When Pd4H3 in #221 is calculated with DFT-LDA, the mean atomic volume is 9 Å3/atom.
When Ti2Ni3Bi3 in #8 is calculated with r2SCAN+rVV10, the density is 9.37 g cm⁻³, the decomposition energy (negative if stable) is 63 meV per atom, the energy of cohesion is 4.27 eV atom⁻¹ and the N(EF) is 0.50 per eV per atom.
When K2NiO3 in #15 is calculated with DFT (r2SCAN), the density is 3.45 g cm⁻³, the decomposition energy (negative if stable) is 37 meV per atom and the energy of cohesion is 3.74 eV atom⁻¹.
When SrCu2(BO3)2 in #121 is calculated with r2SCAN+U, the bulk elastic modulus is 84 GPa.
We ran DFT (r2SCAN) on the (1 0 -1) Rb2W2O3(O2)4·3H2O surface in #2 and found that its specific surface energy is 0.2 J/m².
We ran DFT (r2SCAN) on Y3Fe4Ni2Ge6 in I4/mmm and found that its mean atomic volume is 16 Å3/atom.
When Ta3Mo2C4 in P-3m1 is calculated with DFT (r2SCAN), the heat of formation is -0.5 eV atom⁻¹.
When Mn2NF in #12 is calculated with DFT (r2SCAN), the net magnetization is 0.0 μB per atom.